Simulation summary

Ca2PbSnO6, (010) film, about 12 Å thick (on the ordered crystal's own axes), with S for the outermost O by r2SCAN -> E_vac − E_VBM 6.83 eV
BaAl2S4, film, in (100) orientation,, about 8 Å thick (on the ordered crystal's own axes), with O for the outermost S by r2SCAN -> E_vac − E_VBM 5.76 eV
MoSTe (space group Pmmn), two-dimensional (2D) nanosheet, 2 layers by rev-vdW-DF2 -> E_vac − E_VBM 5.22 eV
Li4SrAs2 (space group R-3m), (11-20)-oriented surface, 6.6 Å film by r2SCAN -> E_vac − E_VBM 3.93 eV
Y2Sc3GaN6 (space group C2/m), (100)-oriented surface, 20.6 Å film by vdW-DF2 -> E_vac − E_VBM 3.51 eV
BeAg2SnTe4 (space group I-42m), (100)-oriented surface, 15.1 Å film by HSE06 -> E_vac − E_VBM 5.23 eV
Ga2V2O7 (space group C2/m), (010) surface, 8.5 Å film by r2SCAN+rVV10 -> E_vac − E_VBM 5.17 eV
BaN3Cl (space group P21/m), (010)-oriented surface, 6.7 Å film by PBEsol -> E_vac − E_VBM 5.44 eV
AgCuIn2Se4 (space group I-42m), (100)-oriented surface, 11.8 Å film by r2SCAN -> E_vac − E_VBM 5.73 eV
Pb4SnSTe4 (space group Cm), (010) surface, 9.1 Å film by PBEsol -> E_vac − E_VBM 4.69 eV
PbTe, (11-20) film, about 11 Å thick, with Hg for the outermost Pb by r2SCAN -> E_vac − E_VBM 5.02 eV
Ge6SiC (space group Cm), (010)-oriented surface, 9.4 Å film by optB88-vdW -> E_vac − E_VBM 4.30 eV
AuAlS2 (space group P2/c), (010)-oriented surface, 14.1 Å film by HSE03 -> E_vac − E_VBM 5.76 eV
1T-Li2NiO2, (0001)-oriented surface, 9.9 Å film by LDA+U+SOC -> E_vac − E_VBM 3.59 eV
ScGeTaO6 (space group P42nm), (100)-oriented surface, 9.3 Å film by GAM -> E_vac − E_VBM 7.63 eV
Ag4SiO4 (space group P42/n), (001)-oriented surface, 7.0 Å film by PBEsol -> E_vac − E_VBM 6.28 eV
SrTe2 (space group I4/mcm), (100)-oriented surface, 3.5 Å film by PBEsol -> E_vac − E_VBM 4.59 eV
WSi2O6 (space group C2/c), (001)-oriented surface, 4.8 Å film by r2SCAN+rVV10 -> E_vac − E_VBM 5.47 eV
Ra2SrPo3 (space group P-3m1), (10-10) surface, 4.4 Å film by PBEsol -> E_vac − E_VBM 4.28 eV
GeSiC (space group I41md), (110)-oriented surface, 14.2 Å film by r2SCAN+SOC -> E_vac − E_VBM 5.21 eV
CaTiF6 (space group C2/m), (100)-oriented surface, 12.3 Å film by optB88-vdW (remark: doubtful: this method may have relaxed the cell to another structure than the given one) -> E_vac − E_VBM 9.32 eV
AgCoF4 (space group Cmmm), (010)-oriented surface, 3.6 Å film by r2SCAN+rVV10 (remark: not the ground state) -> E_vac − E_VBM 7.35 eV
As2Se3 (space group P-3m1), two-dimensional (2D) nanosheet, 1 layer by MS1 -> E_vac − E_VBM 5.33 eV
InGaNAs (space group Pmc21), (110) surface, 13.2 Å film by HISS+SOC -> E_vac − E_VBM 5.77 eV
PtSe2Br2 (space group C2/m), two-dimensional (2D) nanosheet, 3 layers by HSE06+D3 -> E_vac − E_VBM 6.46 eV
Fr2Na3I5 (space group C2/m), (010) surface, 9.9 Å film by PBEsol -> E_vac − E_VBM 5.14 eV
ScAg2InO4 (space group P-3m1), (10-10)-oriented surface, 11.2 Å film by r2SCAN -> E_vac − E_VBM 5.56 eV
Ge2Sb4STe7 (space group Pm), two-dimensional (2D) nanosheet, 1 layer by PBEsol (remark: doubtful) -> E_vac − E_VBM 5.38 eV
BaBe2N2 (space group I4/mcm), (101)-oriented surface, 7.0 Å film by HSE06 -> E_vac − E_VBM 3.80 eV
TiSn4Se10 (space group C2/m), sheet, 1 layer by HSE06+D3 -> E_vac − E_VBM 6.31 eV
orthorhombic perovskite LaYO3, (001)-oriented surface, 8.8 Å film by r2SCAN+D3(BJ)-ATM -> E_vac − E_VBM 5.30 eV
Ta3O7F (space group Cmmm), (010) surface, 10.7 Å film by PBEsol -> E_vac − E_VBM 5.59 eV